Simulation summary

| Compound | Symmetry | System | Functional | Remark | Result |
|---|---|---|---|---|---|
| Bi7La3 | Cmmm | (010) surface, 13.1 Å slab | r²SCAN | - | work function φ 3.6 eV |
| SnPd2Ti | - | (100)-oriented film, film thickness ca. 8 Å, Miller indices {110} referred to the underlying tetragonal lattice | PBEsol+DMFT | - | calculated bandgap energy 0.0 eV |
| Pt3Pd2Co4Fe | Pmm2 | - | r²SCAN | - | electronic density of states near the Fermi level (within about 0.4 eV) 0.763 states/eV per atom; spin polarisation near the Fermi level -60.72 %; maximum local spin moment 3.235 Bohr magnetons |
| Rh8Sn | I4/mmm | (110) surface, 11.5 Å film | r²SCAN | - | specific surface energy 2.5 J/m² |
| Ti2ZrN3 | P-3m1 | oxygen-for-nitrogen substitution (site 4 of 4), 1 out of 24 | r²SCAN | - | unit cell dimension a 3.076 Å; length of lattice vector c 15.14 Å; ⟨d⟩ from the doped site to its 6 NNs 2.302 Å; change in average atomic volume -0.058 % |
| TeP2O6ClF | P3 | - | rev-vdW-DF2 | doubtful: the cell and its end members may not have kept one structure | mixing enthalpy with respect to P-3 TeP2O6F2 and P-3 TeP2O6Cl2 1.472 meV atom⁻¹ |
| In2Po5 | C2/m | two-dimensional (2D) nanosheet, 2L | HSE06+D3 | - | VBM depth below vacuum 4.9 eV |
| Hf5MoN6 | P-62m | - | PBEsol | - | average volume per atom 11 Å³ per atom |